* niobium nickel aluminum germanide Nb2Ni4Al3Ge3 (No. 139): DFT-PBEsol formation energy -0.37 eV per atom
* NbTi3Sb2P2 (No. 156): DFT (LDA) (remark: doubtful: it includes the strain energy of another functional's geometry) formation energy -0.92 eV per atom